Computed values

## NiSn2 in Pnma, (100) surface, 10.1 Å film
PBEsol results
E<sub>vac</sub> − E<sub>F</sub>: 4.32 eV

## Sr<sub>2</sub>CaAg<sub>6</sub>, (10-10) thin film, about 7 Å thick ({11-20} on the underlying hexagonal axes), with Cd for the outermost Ag
PBEsol results
E<sub>vac</sub> − E<sub>F</sub>: 3.50 eV

## Nb4GaGe in P4/mcc, (101) surface, 6.0 Å film
vdW-DF2 results
E<sub>vac</sub> − E<sub>F</sub>: 4.22 eV

## LaPdCuSn2 in P21/m, (010) surface, 8.9 Å film
HSE06 results
E<sub>vac</sub> − E<sub>F</sub>: 4.10 eV

## Pd<sub>3</sub>Ag<sub>2</sub>Sn (010) in Cmmm, 18.4 Å film
optB86b-vdW results
E<sub>vac</sub> − E<sub>F</sub>: 4.68 eV

## VCr<sub>2</sub>Mn (100) in I4/mmm, 10.0 Å film
r²SCAN-L results
E<sub>vac</sub> − E<sub>F</sub>: 4.76 eV

## Hf<sub>3</sub>ZrPd<sub>2</sub> (110) in P4mm, 9.3 Å film
N12-SX results
E<sub>vac</sub> − E<sub>F</sub>: 3.56 eV

## NbMo<sub>4</sub> (100) in I4/m, 10.6 Å film
HISS results
E<sub>vac</sub> − E<sub>F</sub>: 4.25 eV

## MgCuP (10-10) in P6<sub>3</sub>mc, 10.2 Å film
r²SCAN results
remark: doubtful
E<sub>vac</sub> − E<sub>F</sub>: 4.18 eV

## W2Mo2Co in Cm, (010) surface, 6.3 Å film
r²SCAN results
E<sub>vac</sub> − E<sub>F</sub>: 3.80 eV

## Ti<sub>3</sub>RhZn<sub>2</sub> (110) in P4mm, 8.8 Å film
HSE12s+SOC results
E<sub>vac</sub> − E<sub>F</sub>: 4.63 eV

## SrZn<sub>2</sub>Ge<sub>2</sub> (100) in P4/nmm, 4.3 Å film
HSE12s results
E<sub>vac</sub> − E<sub>F</sub>: 3.78 eV

## Sc<sub>4</sub>TiIn<sub>5</sub> (101) in P4/mmm, 9.3 Å film
r²SCAN+rVV10 results
remark: doubtful
E<sub>vac</sub> − E<sub>F</sub>: 3.74 eV

## Ca<sub>4</sub>AlSn<sub>3</sub> (101) in I4/mcm, 5.3 Å film
PBEsol results
E<sub>vac</sub> − E<sub>F</sub>: 2.90 eV

## BaRu<sub>2</sub>Ge<sub>2</sub> (100) in Fddd, 11.0 Å film
r²SCAN+SOC results
E<sub>vac</sub> − E<sub>F</sub>: 3.71 eV

## Ti<sub>4</sub>Fe (100) in I4/m, 14.1 Å film
vdW-DF-cx results
E<sub>vac</sub> − E<sub>F</sub>: 3.81 eV

## Sc<sub>2</sub>AlN<sub>3</sub> (100) in P2<sub>1</sub>/m, 16.0 Å film
r²SCAN results
E<sub>vac</sub> − E<sub>F</sub>: 3.43 eV

## NiSbTe (001) in P2<sub>1</sub>3, 12.5 Å film
HSEsol results
E<sub>vac</sub> − E<sub>F</sub>: 4.79 eV

## ScZnSn (010) in Pnma, 8.6 Å film
r²SCAN results
E<sub>vac</sub> − E<sub>F</sub>: 4.29 eV

## LaYBiTe (11-20) in R3m, 6.7 Å film
HSE06 results
E<sub>vac</sub> − E<sub>F</sub>: 3.23 eV

## WRu<sub>2</sub>Zn (110) in Fm-3m, 6.4 Å film
r²SCAN results
E<sub>vac</sub> − E<sub>F</sub>: 4.80 eV

## Sc<sub>3</sub>RhGaAl<sub>2</sub>Sn<sub>2</sub> (010) in Amm2, 6.0 Å film
PBEsol results
E<sub>vac</sub> − E<sub>F</sub>: 3.92 eV

## Mg3Ga in P-6m2, (11-20) surface, 9.5 Å film
HISS results
E<sub>vac</sub> − E<sub>F</sub>: 3.50 eV

## LaNiO<sub>3</sub> (010) in C2/c, 8.2 Å film
PBEsol results
E<sub>vac</sub> − E<sub>F</sub>: 5.51 eV

## Tb2BiO2 in I4/mmm, (100) surface, 7.7 Å film
PBEsol results
E<sub>vac</sub> − E<sub>F</sub>: 3.26 eV

## Pt<sub>2</sub>Ni<sub>3</sub> (110) in I4/mmm, 7.6 Å film
HSEsol results
remark: doubtful: the cells may be in different spin or electronic states, so their differences needn't come from the stated change
E<sub>vac</sub> − E<sub>F</sub>: 4.99 eV

## SrNi<sub>2</sub>Si (100) in Pmmn, 7.9 Å film
HSE12s results
E<sub>vac</sub> − E<sub>F</sub>: 3.23 eV

## Y<sub>2</sub>MnGa<sub>3</sub> (10-10) in P6<sub>3</sub>/mmc, 14.3 Å film
PBEsol results
E<sub>vac</sub> − E<sub>F</sub>: 3.12 eV

## SrNiSiN (100) in P4/nmm, 5.6 Å film
PBEsol results
E<sub>vac</sub> − E<sub>F</sub>: 3.31 eV

## Ca<sub>2</sub>AgGaN (001) in P2<sub>1</sub>/m, 22.1 Å film
HSE12s results
E<sub>vac</sub> − E<sub>F</sub>: 2.45 eV

## rutile-type iridium oxide (100), 4.5 Å film
PBEsol results
E<sub>vac</sub> − E<sub>F</sub>: 6.06 eV

## GdNi<sub>4</sub>As<sub>2</sub> (100) in P4<sub>2</sub>/mnm, 10.8 Å film
HSE06 results
remark: doubtful
E<sub>vac</sub> − E<sub>F</sub>: 4.75 eV